{"formula": "wurtzite GaN", "sg": "P63mc", "case": "W on Ga's site, charge +1, spin 1, about C3v symmetry, nucleus: N with 1 W at 1.98 Å and 3 Ga at 1.98 to 1.99 Å, 1.98 Å from the atom with the most spin, mean of 3 alike", "xc": "PBEsol on HSE06 geometries", "isotropic ¹⁴N hfcc [MHz]": -2.20, "axial part b of the ¹⁴N hyperfine interaction (A∥ = a_iso + 2b) [MHz]": 0.66, "¹⁴N nuclear quadrupole coupling constant [MHz]": -0.69, "spin density integrated over the atom's Voronoi cell [electrons]": 0.078}